Simulation summary

MACE-MPA-0 (machine-learned potential) gives rhombohedral SrAl$_2$B$_2$S$_7$ (#155) an average volume per atom of 26.9 A^3/atom.